ZnCu2Pt6 (space group Fmmm) was studied in DFT (LDA), where its E_f equals -0.20 eV/atom.
Within DFT-r2SCAN, AsSbSeTe2 (space group C2) (remark: doubtful: it includes the strain energy of another functional's geometry) is found to have an E_f of 0.01 eV/atom.
Within DFT-r2SCAN, MnGe2SSe2 (space group Imm2) is found to have an E_f of -0.40 eV/atom.
Ru2AlB2 (space group Cmmm) was studied in MACE-MPA-0 (machine-learned potential) (remark: doubtful: it relaxed to a cell whose proportions differ from the given one's by over 8%), where its E_f equals -0.37 eV/atom.